Computed values

Cd10 Cu4 Ga5 Li1 S20 [P2] / DFT-r2SCAN / crystallographic density D_x 4.50 g/cc / E_compound − E_competing phases 46 meV/atom / cohesive energy 3.28 eV atom⁻¹
Ca3Sc8In3S16 [R-3m] / r2SCAN+rVV10 / calculated E_g 0.00 eV
(101̄2) N3 Ti2 Zr1 surface [P3̄m1], slab: large / DFT-r2SCAN / H adsorption energy (r2SCAN) -0.35 eV
Ta3MoGa2C3 [R3m] / a learned potential, on slabs that it relaxed and DFT didn't / Wulff-averaged surface energy from slabs optimized by a machine learning interatomic potential without DFT relaxation 1.98 J/m2 / percentage area of the dominant form in the equilibrium habit, from slabs optimised with a machine-learned interatomic potential and not DFT 61 % / flatness of the equilibrium crystal shape from slabs relaxed with a machine-learning potential rather than DFT 1.13 / Wulff shape elongation (MLIP-relaxed slabs, no DFT relaxation) 1 / Wulff shape sphericity (MLIP-relaxed slabs, no DFT relaxation) 0.86